| Compound | Symmetry | System | Theory | Result |
|---|---|---|---|---|
| nickel disilicide | Fm-3m | uniaxial [110] strain of -3% | DFT (PBE) | DOS within ~0.2 eV of EF 0.295 states/eV per atom; average electron speed at the Fermi level 6.298 10⁵ m/s |
| zinc-blende InSb | F-43m | -1.6% uniaxial strain along [111] | CHGNet 0.3.0+D3(BJ) (machine-learned potential) | energy difference ΔE with respect to the unstrained lattice -0.090 meV per atom; longitudinal stress in uniaxial tension (+) or compression (−) 0.054 GPa |